Calculated properties

Calculations on cubic Cu₄AlSn (space group F4̄3m) with SCAN (remark: doubtful) yield an electronic DOS in a window of about ±0.2 eV centered on the Fermi energy of 0.264 states/eV per atom.
With SCAN0, we obtain for tetragonal ordered In₀.₅Al₀.₅Sb₀.₂₅As₀.₇₅ (space group P4̄m2) (-1.5% [001] uniaxial strain) a theoretical energy band gap of 1.96 eV.